DFT results

DFT-PBEsol gives Mg6S5Te (space group #156) a ρ_calc of 2.494 g cm⁻³, an average nearest-neighbor distance ⟨dNN⟩ of 2.471 Å, a unit-cell parameter a of 4.112 Å, a c-axis lattice parameter of 19.72 Å and a ⟨d⟩ from the Mg site to its 4 NNs of 2.506 Å.
DFT-PBEsol gives Zr4VCr2N7 (space group C2/m) a ρ_calc of 6.888 g cm⁻³, an average nearest-neighbor distance ⟨dNN⟩ of 2.134 Å, a unit-cell parameter a of 9.803 Å, a lattice parameter b of 4.435 Å, a c-axis lattice parameter of 6.918 Å and an interaxial angle β in the conventional cell of 97.83 °.
DFT-PBE predicts that ordered Si0.25Ge0.75 (space group #63) has a ρ_calc of 4.447 g cm⁻³, an average nearest-neighbor distance ⟨dNN⟩ of 2.432 Å, a unit-cell parameter a of 8.041 Å, a lattice parameter b of 11.35 Å, a c-axis lattice parameter of 4.025 Å and a ⟨d⟩ from the Si site to its 4 NNs of 2.435 Å.
DFT-PBEsol gives TaPtSi4 (space group #38) a ρ_calc of 9.403 g cm⁻³, an average nearest-neighbor distance ⟨dNN⟩ of 2.554 Å, a unit-cell parameter a of 4.335 Å, a lattice parameter b of 3.369 Å, a c-axis lattice parameter of 11.81 Å and a ⟨d⟩ from the Ta site to its 10 NNs of 2.705 Å.
DFT-PBEsol gives Mg (space group #139) a ρ_calc of 1.803 g cm⁻³, an average nearest-neighbor distance ⟨dNN⟩ of 3.081 Å and a ⟨d⟩ from the Mg site to its 8 NNs of 3.081 Å. When Mg (phase not stated) is measured, the density is 1.74 g/cm³ (hexagonal).
rev-vdW-DF2 gives MoHfTe4 (space group P-6m2) a ρ_calc of 7.909 g cm⁻³, an average nearest-neighbor distance ⟨dNN⟩ of 2.813 Å, a unit-cell parameter a of 3.690 Å, a c-axis lattice parameter of 13.97 Å and a ⟨d⟩ from the Hf site to its 6 NNs of 2.864 Å.
DFT (r2SCAN) predicts that Li2S (space group #224) has a ρ_calc of 1.076 g cm⁻³, an average nearest-neighbor distance ⟨dNN⟩ of 2.258 Å, a unit-cell parameter a of 5.214 Å and a ⟨d⟩ from the Li site to its 2 NNs of 2.258 Å. In experiments on Li2S (Fm-3m), the density is 1.66 g/cm³ (given as specific gravity).
DFT-PBE predicts that MgAu4S6 (space group #166) has a ρ_calc of 5.703 g cm⁻³, an average nearest-neighbor distance ⟨dNN⟩ of 2.455 Å, a unit-cell parameter a of 7.691 Å, a c-axis lattice parameter of 17.13 Å and a ⟨d⟩ from the Mg site to its 6 NNs of 2.612 Å.
DFT-PBE predicts that CuNiSn2 (space group P-3m1) has a ρ_calc of 8.161 g cm⁻³, an average nearest-neighbor distance ⟨dNN⟩ of 2.598 Å, a unit-cell parameter a of 4.058 Å, a c-axis lattice parameter of 5.132 Å and a ⟨d⟩ from the Cu site to its 8 NNs of 2.678 Å.
DFT-PBE gives HgPtAs2 (space group #160) a ρ_calc of 8.923 g cm⁻³, an average nearest-neighbor distance ⟨dNN⟩ of 2.471 Å, a unit-cell parameter a of 4.174 Å, a c-axis lattice parameter of 20.18 Å and a ⟨d⟩ from the Hg site to its 4 NNs of 2.686 Å.
DFT (r2SCAN) predicts that Pd (space group Cmcm) has a ρ_calc of 11.26 g cm⁻³, an average nearest-neighbor distance ⟨dNN⟩ of 2.662 Å, a unit-cell parameter a of 2.662 Å, a lattice parameter b of 8.759 Å, a c-axis lattice parameter of 2.691 Å and a shortest Pd–X distance (X any atom) of 2.662 Å. Experiment gives Pd (Fm-3m) a density of 12.023 g/cm³ (296 K, annealed).
DFT-PBE predicts that Au4Ag2Pd3Sb3 (space group #156) has a ρ_calc of 10.21 g cm⁻³, an average nearest-neighbor distance ⟨dNN⟩ of 2.706 Å, a unit-cell parameter a of 4.370 Å, a c-axis lattice parameter of 16.61 Å and a first-shell ⟨d⟩ at the Ag site of 2.808 Å.
DFT-PBE gives Li2CSe3 (space group #12) a ρ_calc of 3.090 g cm⁻³, an average nearest-neighbor distance ⟨dNN⟩ of 2.137 Å, a unit-cell parameter a of 12.22 Å, a lattice parameter b of 6.527 Å, a c-axis lattice parameter of 7.449 Å and an interaxial angle β in the conventional cell of 108.1 °.
DFT-PBEsol gives Mn3GaN (space group #221) (+0.8% biaxial strain in the (001) plane) a ρ_calc of 7.884 g cm⁻³, an average nearest-neighbor distance ⟨dNN⟩ of 2.021 Å, a shortest bond length from N to its first coordination sphere of 1.855 Å, a longest N bond length in the first coordination shell of 1.878 Å and an out-of-plane strain normal to (001) of -0.407 %.
DFT-PBEsol gives Ni2Pd (space group #187) a ρ_calc of 10.29 g cm⁻³, an average nearest-neighbor distance ⟨dNN⟩ of 2.511 Å, a unit-cell parameter a of 2.599 Å, a c-axis lattice parameter of 12.35 Å and a ⟨d⟩ from the Ni site to its 12 NNs of 2.558 Å.
DFT-PBEsol predicts that ordered NiGe0.25Si0.75 (space group #6) has a ρ_calc of 6.691 g cm⁻³, an average nearest-neighbor distance ⟨dNN⟩ of 2.280 Å, a unit-cell parameter a of 5.193 Å, a lattice parameter b of 3.337 Å, a c-axis lattice parameter of 5.609 Å and an interaxial angle β in the conventional cell of 90.08 °.